Simulation summary

1. ScGeF<sub>7</sub> (space group P2<sub>1</sub>/m): r2SCAN ΔE(VB1–VB2) 0.05 eV
2. wurtzite CdSe (space group P63mc): r²SCAN+rVV10 ΔE(VB1–VB2) 0.00 eV
3. InRbOSe (space group Pmc2<sub>1</sub>): r²SCAN+rVV10 ΔE(VB1–VB2) 0.14 eV
4. Sr2CaAl2As4 (space group C2/m): r²SCAN+rVV10 ΔE(VB1–VB2) 0.47 eV
5. Ba2Mg12Sn7 (space group P-3): r2SCAN ΔE(VB1–VB2) 0.03 eV
6. bikitaite (LiAlSi<sub>2</sub>O<sub>6</sub>·H<sub>2</sub>O) (space group P1): r2SCAN ΔE(VB1–VB2) 0.07 eV
7. BeLi<sub>4</sub>N<sub>2</sub> (space group R-3m): r2SCAN ΔE(VB1–VB2) 0.00 eV
8. Ba<sub>3</sub>P<sub>2</sub> (space group I-42d): r²SCAN+rVV10 ΔE(VB1–VB2) 0.00 eV
9. Tl<sub>2</sub>KF<sub>3</sub> (space group Immm): r2SCAN ΔE(VB1–VB2) 0.29 eV
10. Co<sub>2</sub>MgS<sub>4</sub> (space group Fd-3m): r2SCAN ΔE(VB1–VB2) 0.00 eV
11. InSrTlCl<sub>6</sub> (space group P-31c): r²SCAN+rVV10 ΔE(VB1–VB2) 0.36 eV
12. RbI<sub>2</sub> (space group I4/mmm): r²SCAN+rVV10 ΔE(VB1–VB2) 0.05 eV
13. Pb<sub>2</sub>SICl (space group P3m1): r²SCAN+rVV10 ΔE(VB1–VB2) 0.90 eV
14. CaHCl<sub>2</sub> (space group C2/m): r²SCAN+rVV10 ΔE(VB1–VB2) 0.01 eV
15. K3NdV2O8 (space group P21/m): r2SCAN ΔE(VB1–VB2) 0.00 eV
16. W3Se4S2 (space group P-6m2): r²SCAN+rVV10 ΔE(VB1–VB2) 0.14 eV